DFT results

DFT (PBEsol) predicts that ZnW$_{2}$O$_{4}$ in Fd$\bar{3}$m (under biaxial strain of -0.75% in the (111) plane) (remark: without LO-TO splitting) has a highest optical phonon frequency at Γ of 756 1/cm.
DFT (PBEsol) gives scandium tantalate in Cmc2$_{1}$ (remark: without LO-TO splitting) a highest optical phonon frequency at Γ of 960 1/cm.
DFT (PBEsol) gives ZnCu$_{2}$GeTe$_{2}$Se$_{2}$ in P1 (remark: without LO-TO splitting) a highest optical phonon frequency at Γ of 236 1/cm.
r2SCAN meta-GGA predicts that PbMg$_{2}$S$_{3}$ in P$\bar{3}$m1 (remark: without LO-TO splitting) has a highest optical phonon frequency at Γ of 350 1/cm.